DFT results

Mg4MnPt (space group C222)
functional: DFT (PBE)
formation energy: -0.24 eV atom⁻¹

Ti2S3Se, 2D sheet
functional: DFT (r2SCAN)
formation energy: -1.45 eV atom⁻¹

CdHgTe2 (space group P-4m2)
functional: DFT (PBEsol)
atomic volume: 34.4 Å³ per atom

GaAlN2 (space group Pmmn)
functional: DFT (PBE)
remark: doubtful: it includes the strain energy of another functional's geometry
formation energy: -0.61 eV atom⁻¹